r²SCAN gives an In atom (bonded to 5 O; to 6 O without the defect; 3.76 Å from the defect) at an O vacancy holding one H (charge +1; as H on metal; the missing O was bonded to 3 In and 1 Zn; nearest metals In at 1.8 Å, Zn at 2.0 Å, In at 2.2 Å, Ga at 3.5 Å and Zn at 3.7 Å) in amorphous 2:1:2 indium-gallium-zinc oxide (remark: not checked against measurements; a learned potential made the glass; includes a lasting rearrangement of the glass; without the cell's charged background, about 0.2 eV higher per unit of positive charge; with the core hole its sign may differ) an initial-state chemical shift of the In 1s binding energy from its mean in the defect-free film of 0.07 eV and an initial-state In 1s core-level shift (CLS) from the same atom's binding energy in the pristine structure of -0.21 eV.
r²SCAN on r²SCAN+rVV10 geometries predicts that intact adsorbed N2 on bare β-Si₃N₄ (0001) surface (coverage = 0.67/nm2) (remark: the surface is metastable, as it has a lower form) has a change in vacuum level on adsorption (after minus before) of -0.34 eV.